Computed values

Compound & System & Functional & Remark & ¹⁷O NMR quadrupolar coupling parameter C_Q [MHz] \\
\hline
low-density non-crystalline InGaZnO₄ (mass density 4.75 g/cm³) & O atom (bonded to 1 In and 2 Ga at 1.86 to 2.28 Å), defect-free, melt-quenched sample 2 & LAK on r2SCAN geometries & such values missed their lab check; a learned potential made the glass & 5.88 \\